Computed values

Ba2SrCaSe4 (barium strontium calcium selenide) (space group P2/m, No. 10), (20-1) face, terminated by half a plane of Ba, with Se beneath, from the bulk band edges / r2SCAN+rVV10 / E_vac − E_CBM: 1.59 eV
orthorhombic BeSiN2, phosphorus incorporated on the silicon sublattice (P_Si) / DD-RSH-CAM / transition level ε(+1/-1) measured from the VBM: 5.97 eV / transition level ε(+1/-1) measured down from the CBM: 1.54 eV / transition level ε(-1/-3) measured from the VBM: 6.84 eV / transition level ε(-1/-3) measured down from the CBM: 0.67 eV
HfZrO4 (space group Pc), Al on Hf's site next to Mg on Hf's site, an ordered alloy / HSE06 / binding energy Eb (Fermi energy at mid-gap, positive if bound): -0.07 eV / binding energy Eb (Fermi energy at the conduction band edge, positive if bound): -0.07 eV
Ra2In2O5 (radium indium oxide) (space group Ima2, No. 46), oxygen interstitial (O_i), at the chemical potential limit most favorable to the defect / r2SCAN with HSE06 band edges (remark: further charges may be stable) / midgap formation energy: 0.93 eV
CsNaTiO3 (cesium sodium titanium oxide) (space group Cmcm, No. 63), niobium incorporated on the titanium sublattice (Nb_Ti) / r2SCAN with HSE06 band edges (remark: further charges may be stable) / number of singly occupied orbitals in the +1 charge state: 0.00 / number of singly occupied orbitals in the 0 charge state: 1
Cd3Se2S (space group Cc, No. 9), indium incorporated on the cadmium sublattice (In_Cd), 4a (0.0, 0.24, 0.51) / r2SCAN+rVV10 with HSE06 band edges / transition level ε(+1/0) measured from the VBM: 1.67 eV / transition level ε(+1/0) measured down from the CBM: 0.02 eV
orthorhombic-I HfO2 (space group Pbca, No. 61), oxygen vacancy diffusion, ion charge: -2, path: the easiest that leads in all three directions / r2SCAN on a learned potential's paths / migration barrier Em for 3D percolation: 0.64 eV
rock-salt ZrN (space group Fm-3m), dilute Zn solute / r2SCAN (remark: it replaces Zr) / dissolution energy at saturation: 1.01 eV / volume change of the host lattice: -2.5 Å³ per solute atom